First-principles data

Crystal  Symmetry  Case  Theory  Result
Ir₅W₄Mg  P4/mmm, tetragonal  (110) surface plane, 3.9 Å thin film  vdW-DF2  WF 4.23 eV
Ti4GaC2S  P-6m2  Ge substituting for Ga, 1 in 4  PET-OMat-S (machine-learned potential)  energy of substitution -0.37 eV
A15 AuV₃  Pm3̄n, cubic  Co substitutional on Au, 1-in-8 replacement  r²SCAN+rVV10  energy of substitution -0.23 eV
Zn₅PtLa₆  C2/m, monoclinic  neutral antisite Pt on the Zn sublattice (next to 8 La), simulation box of 36 atoms  AM05  electronic density of states near the Fermi level (within about 0.4 eV) 0.830 states/eV per atom